[r²SCAN] ZnIrF6 in P-31c: shortest Ir–F distance = 1.95 angstrom, shortest Zn–F distance = 2.02 angstrom
[r²SCAN] Pd₇InBi₂P₂ in #139: shortest Pd–P distance = 2.31 angstrom, shortest Pd–In distance = 2.79 angstrom, shortest Pd–Bi distance = 2.85 angstrom